Cl-terminated Si(111) (initially one Cl per surface Si) with 5.2 Cl atoms per nm² replaced by F, recoil ejection of F from the surface, momentum imparted along the outward normal to F lying 0.45 Å below the uppermost atom and held to the surface by 1 F-Si bond, 1.15 nm² surface cell at 0 K; r²SCAN (remark: this method missed its lab check on differences between elements' cohesive energies); single-point removal energy of neutral F with no geometry optimization: 5.73 eV